Simulation summary

r²SCAN gives WMnF6 [R-3] a calculated VBM–CBM gap of 0.55 eV.
r²SCAN predicts that ZnPb2F6 [Fm-3m] has a formation enthalpy of -2.43 eV per atom.